Simulation summary

Calculations on MgBeSn2As4 (magnesium beryllium tin arsenide) in I-4, #82 with PET-OMAD-S (machine-learned potential) yield a lowest optical phonon at the zone centre (negative if imaginary) of 63.25 cm⁻¹.

Calculations on strontium tungstate in P2/c, #13 with PBEsol yield a lowest optical phonon at the zone centre (negative if imaginary) of 64.70 cm⁻¹.

Calculations on ScZrTaO6 (scandium zirconium tantalum oxide) in P42nm, #102 ((001) in-plane biaxial strain of +1.2%) with PBEsol yield a lowest optical phonon at the zone centre (negative if imaginary) of 59.82 cm⁻¹.

With LDA, we obtain for the Ba-Au-Ga compound BaAu2Ga2 in I4/mmm, #139 a lowest optical phonon at the zone centre (negative if imaginary) of 60.31 cm⁻¹.

Calculations on the Y-Pd-Al compound YPd2Al in P63/mmc, #194 (applied [11-20]–[1-100] shear of +3.38%) with PBEsol yield a lowest optical phonon at the zone centre (negative if imaginary) of 75.26 cm⁻¹.

Calculations on MgCdO2 in Pmmn with PBEsol yield a lowest optical phonon at the zone centre (negative if imaginary) of 93.99 cm⁻¹, a mean electronic relative permittivity of 4.826, a mean lattice thermal conductivity at 300 K of 6.669 W/(m K), a mean lattice thermal conductivity at 300 K with a single isotope of each element of 6.727 W/(m K) and a long-wavelength refractive index (mean over directions) of 2.197.

With HISS, we obtain for the Mn-Pb-Al compound MnPbAl2 in I4/mmm, #139 (fixed MnGaAl2 cell) (remark: doubtful) a lowest optical phonon at the zone centre (negative if imaginary) of 117.3 cm⁻¹.

Calculations on Ga4In2PAs5 in Pmm2, #25 ([001] axis strained uniaxially by -3.6%) with HSE06 yield a lowest optical phonon at the zone centre (negative if imaginary) of 53.79 cm⁻¹.

Calculations on the Zr-Ti-Rh compound Zr2TiRh in P4/mmm, #123 with HSE06 yield a lowest optical phonon at the zone centre (negative if imaginary) of 105.8 cm⁻¹.

Calculations on rhombohedral molybdenum disulphide with HSE06+D3 yield a lowest optical phonon at the zone centre (negative if imaginary) of 301.2 cm⁻¹.

Calculations on TiSnPtS6 in R3 (+2.4% biaxial strain in the (0001) plane) with SevenNet-0+D3(BJ) (machine-learned potential) (remark: doubtful: it relaxed to a cell whose proportions differ from the given one's by over 8%) yield a lowest optical phonon at the zone centre (negative if imaginary) of 58.21 cm⁻¹.

Calculations on MgRaPH in P3m1, #156 (fixed RaMgAsH cell) with HSE06 yield a lowest optical phonon at the zone centre (negative if imaginary) of 106.3 cm⁻¹.

Calculations on NaLiBe2Sb2 (sodium lithium beryllium antimonide) in P-3m1, #164 ([11-20] axis strained uniaxially by +1.2%) with AM05 yield a lowest optical phonon at the zone centre (negative if imaginary) of 47.30 cm⁻¹.

Calculations on delta-TaNO (-4.5% (001) biaxial strain, out-of-plane dimension fixed) with r2SCAN yield a lowest optical phonon at the zone centre (negative if imaginary) of -88.40 cm⁻¹.

With PET-OMAD-S+D3(BJ) (machine-learned potential), we obtain for ZnSb2S in R3m, #160 a lowest optical phonon at the zone centre (negative if imaginary) of 35.35 cm⁻¹.

With PBEsol, we obtain for GeSi7C2 in R3m, #160 a lowest optical phonon at the zone centre (negative if imaginary) of 75.28 cm⁻¹.

Calculations on PdNi2InSb (palladium nickel indium antimonide) in P3m1, #156 with HSE06 yield a lowest optical phonon at the zone centre (negative if imaginary) of 89.63 cm⁻¹.

Calculations on CuGeSbTe in R3m, #160 with SevenNet-0 (machine-learned potential) yield a lowest optical phonon at the zone centre (negative if imaginary) of 36.83 cm⁻¹.

With r2SCAN, we obtain for delafossite CuYO2 in R-3m, #166 (+2% (11-20) biaxial strain, out-of-plane dimension fixed) a lowest optical phonon at the zone centre (negative if imaginary) of 124.9 cm⁻¹, a mean electronic relative permittivity of 4.550 and a long-wavelength refractive index (mean over directions) of 2.133.

With EAM (force field), we obtain for the Cu-Au-Ag compound Cu2Au2Ag in C2/c, #15 ((001) in-plane biaxial strain of +1.5%) a lowest optical phonon at the zone centre (negative if imaginary) of 45.00 cm⁻¹.

Calculations on SrPtP2 in P2/m with PBEsol yield a lowest optical phonon at the zone centre (negative if imaginary) of 93.16 cm⁻¹.

With PBEsol, we obtain for V2IrC (vanadium iridium carbide) in R3m, #160 a lowest optical phonon at the zone centre (negative if imaginary) of 117.3 cm⁻¹, a resistivity from phonons at 300 K (in the basal plane) of 17.76 μΩ cm, a resistivity from phonons at 300 K (along c) of 34.03 μΩ cm, an electron-phonon coupling constant λ of 0.311 and an electrons' mean free path at 300 K of 6.840 nm.

Calculations on TiSnPtSe6 (titanium tin platinum selenide) in P3m1, #156 ((0001) in-plane biaxial strain of +2.4%) with rVV10 yield a lowest optical phonon at the zone centre (negative if imaginary) of 22.79 cm⁻¹.

With HSE06, we obtain for InY2Ag in P4/mmm a lowest optical phonon at the zone centre (negative if imaginary) of 86.15 cm⁻¹.

With r2SCAN+D4, we obtain for SrAg2Se2 (strontium silver selenide) in P-3m1, #164 a lowest optical phonon at the zone centre (negative if imaginary) of 52.28 cm⁻¹.

With BLYP+D3, we obtain for CsKBr2 (cesium potassium bromide) in R-3m, #166 (at a pressure of 1 GPa) a lowest optical phonon at the zone centre (negative if imaginary) of 60.31 cm⁻¹.

Calculations on the Nb-Au compound NbAu in Pmma, #51 with HSE06 yield a lowest optical phonon at the zone centre (negative if imaginary) of 58.52 cm⁻¹.

With PET-MAD-S 1.6+D3(BJ) (machine-learned potential), we obtain for ZrMgTeO6 in P312, #149 (+3% (11-20) biaxial strain, out-of-plane dimension fixed) a lowest optical phonon at the zone centre (negative if imaginary) of 79.77 cm⁻¹.

With r2SCAN, we obtain for monoclinic hafnium molybdate in C2/c, #15 ((001) in-plane biaxial strain of +1%) a lowest optical phonon at the zone centre (negative if imaginary) of 68.44 cm⁻¹, a mean electronic relative permittivity of 4.440 and a long-wavelength refractive index (mean over directions) of 2.107.

As measured, unstrained TiO2 (anatase, I41/amd) has a refractive index of 2.6 (at 589 nm, single value). As measured, unstrained TiO2 (rutile, P42/mnm) has an electronic permittivity of 7.37 (weighted mean over directions). Calculations on titanium dioxide(B) ([010] axis strained uniaxially by +0.5%) with PBEsol yield a lowest optical phonon at the zone centre (negative if imaginary) of 115.0 cm⁻¹, a mean electronic relative permittivity of 6.082 and a long-wavelength refractive index (mean over directions) of 2.466.

With HSE06, we obtain for Sc2CH2 in P-3m1, #164 (+1% (0001) biaxial strain, out-of-plane dimension fixed) a lowest optical phonon at the zone centre (negative if imaginary) of 211.8 cm⁻¹.

With r2SCAN, we obtain for Na3BiSe4 in Cmmm (remark: doubtful: it relaxed to a cell whose proportions differ from the given one's by over 8%) a lowest optical phonon at the zone centre (negative if imaginary) of 49.16 cm⁻¹.